FeTaS4 (space group #187); rev-vdW-DF2; formation energy from the elements -0.80 eV per atom
GeHf2N4 (space group P21/m), at 5 GPa; PET-OMAD-S (machine-learned potential); cell volume per atom 14.0 Å³ per atom